| Formula | Space group | System | Theory | Remark | Result |
|---|---|---|---|---|---|
| Ti3GaC | P4/mbm, no. 127 | - | GGA-PBEsol | - | elastic constant C33 315.6 GPa; elastic constant C44 82.84 GPa; Poisson's ratio (Hill average) 0.251; longitudinal speed of sound in a polycrystal 7.459 km/s; transverse speed of sound in a polycrystal 4.301 km/s; elastic Debye temperature 590.8 K |
| Hf3Ru2Ir | P4/mmm, no. 123 | neutral hafnium vacancy (V_{Hf}) (next to 8 Ru), calculated in a cell of 24 atoms | PBEsol+DMFT | - | largest lasting moment of a d shell in the paramagnet 0.000 μB; largest instantaneous moment of a d shell 1.457 μB |
| Pt2OCl2 | I41/amd | - | r²SCAN | - | volume 21 Å³/atom |
| Cu2ZnI4 | I-42m, no. 121 | - | PET-MAD-S 1.6 (machine-learned potential) | - | shear modulus (Hill average) 12.52 GPa; Young's modulus (Hill average) 32.08 GPa; elastic constant C11 33.16 GPa; elastic constant C12 18.02 GPa; elastic constant C13 20.51 GPa; elastic constant C33 35.84 GPa |
| Mg4Sc3Ag | P4/mmm, no. 123 | (110) surface plane, 4.9-Å-thick slab | HSE06 | doubtful: it includes the strain energy of another functional's geometry | surface energy 1.0 J/m2 |
| CaMnF6 | P312 | La substituting for Ca, 1 in 6 | vdW-DF | - | net spin moment of the cell 19 μB; largest spin moment on one atom 2.823 μB |
| Ni3P (trinickel phosphide) | Cmcm, no. 63 | (001) surface plane, 6.6-Å-thick slab | LDA | - | density of states within about 0.2 eV of the Fermi level 0.731 states/eV per atom |
| Sr4HfCoO8 | Cmmm, no. 65 | - | r2SCAN0 | - | computed widest gap near the Fermi level 3.628 eV; computed gap between filled and empty levels 3.628 eV; largest spin moment on one atom 1.168 μB |
| Zr6RuTe2 | P-62m | - | AM05 | - | density of states within about 0.4 eV of the Fermi level 0.800 states/eV per atom |
| Sc3In2GaN6 | Pm, no. 6 | - | HSE06 | - | computed widest gap near the Fermi level 2.001 eV; computed gap between filled and empty levels 2.001 eV |
| GdScO3 (gadolinium scandium oxide) | P2_1/m, no. 11 | - | r²SCAN | - | lowest optical phonon at the zone centre (negative if imaginary) 107.7 cm⁻¹ |
| FePtNi2 | I4/mmm, no. 139 | (100) surface plane, 5.5-Å-thick slab | BEEF-vdW | - | computed band gap 0.0 eV |
| HfTiS4 | P21 | (100) surface, 11.6 Å film | PET-OMat-S (machine-learned potential) | - | surface energy 0.4 J/m2 |
| In3Ga4AlSb8 | Cm | neutral Al-on-Ga antisite (site 3 of 4), 48-atom cell, from the pure elements | PET-OMat-S+D3(BJ) (machine-learned potential) | - | formation energy 0.1 eV |
| MgNi2P2 | I4/mmm, no. 139 | (100) surface plane, 9.6-Å-thick slab | HSE06 | doubtful: it includes the strain energy of another functional's geometry | surface energy 1.1 J/m2 |
| ordered In0.8Ga0.2Te0.6Se0.4 | R3m, no. 160 | (010) surface plane, 8.4-Å-thick slab | r²SCAN | - | work function 4.6 eV |
| CaScSe2 | R-3m, no. 166 | (10-10) surface plane, 3.4-Å-thick slab | r2SCAN+SOC | - | work function 4.0 eV |
| TiV3Cr8 | P-4m2 | - | MACE-MPA-0 (machine-learned potential) | - | volume 13 Å³/atom |
| Co13Pd | Cm, no. 8 | neutral cobalt vacancy (V_{Co}) (site 1 of 13), supercell size: 42 atoms, chemical potential limit: Pd-rich | r²SCAN | - | formation energy 1.8 eV |
| InS | R-3m | sheet, 4 layers | HSE06+D3 | - | mean distance to the nearest neighbour 2.517 Å; height between the outermost atoms 30.10 Å; mean spacing of the layers 8.331 Å |
| WPd3Cu2 | P4/mmm, no. 123 | (110) surface plane, 3.9-Å-thick slab | MACE-MPA-0 (machine-learned potential) | - | surface energy 1.7 J/m2 |
| NiTa2S6 | - | neutral tantalum vacancy (V_{Ta}) in a sheet, calculated in a cell of 27 atoms | AM05 | - | density of states within about 0.4 eV of the Fermi level 0.204 states/eV per atom |
| Pd2Au5Ag | Pbam, no. 55 | substitutional copper on the silver site (Cu_{Ag}), site fraction 1/4 | PET-OMat-S (machine-learned potential) | - | substitution energy 0.1 eV |
| Sr2AsI | - | (11-20) slab, roughly 9 angstroms thick, using the ordered phase's crystallographic axes, outermost arsenic atoms replaced by antimony | rev-vdW-DF2 | - | electron affinity 2.9 eV |